Computed values

With ωB97M-V/SMD//B3LYP-D4, we obtain for the aqueous cleavage of the Si-O bond of Si((CH2)3NH2)(OH)2-OSiH3 (a cluster model of a low-k film or a silane's monolayer) by water (helped by H3PO4) (3 further explicit waters, etchant at 1 mol/L, associative path) (remark: this method missed its lab check) a gas-phase electronic part of the Gibbs energy barrier at 25 °C of 83.8 kJ/mol, a continuum solvation part of the Gibbs energy barrier at 25 °C of -19.1 kJ/mol, a zero-point part of the Gibbs energy barrier at 25 °C of -6.7 kJ/mol, a thermal enthalpy part of the Gibbs energy barrier at 25 °C of -4.5 kJ/mol and an entropic (-TΔS) part of the Gibbs energy barrier at 25 °C of 12.0 kJ/mol. Calculations on the aqueous cleavage of the W-O bond of WO2(OH)-OWO2OH (a cluster model of WO3) by F⁻ (6 further explicit waters, etchant at 1 mol/L, a path on which the metal first binds the new group) with ωB97M-V/SMD//B3LYP-D4 (remark: this method missed its lab check; the metal has fewer neighbors than in many solids, so may react far more easily than its film; the metal may hold too few waters; ωB97M-V's barriers on metals are below measured ones; forms with a further bridge, which can be much lower, were left out) yield a gas-phase electronic part of the Gibbs energy barrier at 25 °C of 56.8 kJ/mol, a continuum solvation part of the Gibbs energy barrier at 25 °C of 0.2 kJ/mol, a zero-point part of the Gibbs energy barrier at 25 °C of -8.6 kJ/mol, a thermal enthalpy part of the Gibbs energy barrier at 25 °C of -0.1 kJ/mol and an entropic (-TΔS) part of the Gibbs energy barrier at 25 °C of -2.4 kJ/mol. With ωB97M-V/SMD//B3LYP-D4, we obtain for the aqueous cleavage of the Cd-S bond of Cd(OH)(H2O)2-SH (a cluster model of CdS) by OH⁻ (3 further explicit waters, etchant at 1 mol/L, hydrolysis) (remark: this method missed its lab check; the metal has fewer neighbors than in many solids, so may react far more easily than its film; the metal may hold too few waters; ωB97M-V's barriers on metals are below measured ones) a gas-phase electronic part of the Gibbs energy barrier at 25 °C of 110.9 kJ/mol, a continuum solvation part of the Gibbs energy barrier at 25 °C of -42.9 kJ/mol, a zero-point part of the Gibbs energy barrier at 25 °C of -5.5 kJ/mol, a thermal enthalpy part of the Gibbs energy barrier at 25 °C of 0.8 kJ/mol and an entropic (-TΔS) part of the Gibbs energy barrier at 25 °C of -2.5 kJ/mol. With ωB97M-V/SMD//B3LYP-D4, we obtain for the aqueous reaction of Br2 with Ge(GeH3)(OH)2-GeH3 (a model cluster for germanium) that oxidizes the Ge–Ge bond (3 further explicit waters, etchant at 1 mol/L, one-step oxidation) (remark: this method missed its lab check; ωB97M-V's barriers for Ge and SiGe are far above those from measured etch rates) a gas-phase electronic part of the Gibbs energy barrier at 25 °C of -10.3 kJ/mol, a continuum solvation part of the Gibbs energy barrier at 25 °C of 31.1 kJ/mol, a zero-point part of the Gibbs energy barrier at 25 °C of 6.2 kJ/mol, a thermal enthalpy part of the Gibbs energy barrier at 25 °C of -0.1 kJ/mol and an entropic (-TΔS) part of the Gibbs energy barrier at 25 °C of 57.2 kJ/mol. With ωB97M-V/SMD//B3LYP-D4, we obtain for the Zn-O bond-breaking reaction between HCl and Zn(OH)(H2O)2-OIn(OH)2(H2O) in water (model cluster for oxides of In, Ga, Zn or Sn, including IGZO and ITO) (3 further explicit waters, etchant at 1 mol/L, its parts already together, a path on which the metal first binds the new group) (remark: this method missed its lab check; the metal has fewer neighbors than in many solids, so may react far more easily than its film; the metal may hold too few waters; ωB97M-V's barriers on metals are below measured ones; forms with a further bridge, which can be much lower, were left out) a gas-phase electronic part of the Gibbs energy barrier at 25 °C of 69.2 kJ/mol, a continuum solvation part of the Gibbs energy barrier at 25 °C of -23.9 kJ/mol, a zero-point part of the Gibbs energy barrier at 25 °C of -3.5 kJ/mol, a thermal enthalpy part of the Gibbs energy barrier at 25 °C of 0.0 kJ/mol and an entropic (-TΔS) part of the Gibbs energy barrier at 25 °C of -0.5 kJ/mol.